First-principles data

α-Al2O3 in R-3c, Ga on Al's site next to N on O's site, charge +2, spin 1/2, about C1 symmetry, nucleus: Al with 5 O at 1.84 to 1.98 Å and 1 N at 1.96 Å, 1.96 Å from the atom with the most spin; hybrid DFT (HSE06) (remark: the isotropic part lacks core polarization); principal ²⁷Al hyperfine coupling of smallest magnitude: -18.8 MHz; ²⁷Al principal hyperfine constant Aii (middle in magnitude): -20.3 MHz; largest-magnitude principal component of A(²⁷Al): -20.4 MHz
AlN (aluminium nitride), (Hf(Al)–Va(N)) defect complex, charge 0, spin 1, about Cs symmetry, nucleus: Al with 4 N at 1.87 to 1.90 Å, 5.31 Å from the atom with the most spin, mean of 2 alike; hybrid DFT (HSE06) (remark: the isotropic part lacks core polarization); principal ²⁷Al hyperfine coupling of smallest magnitude: 9.68 MHz; ²⁷Al principal hyperfine constant Aii (middle in magnitude): 9.78 MHz; largest-magnitude principal component of A(²⁷Al): 12.4 MHz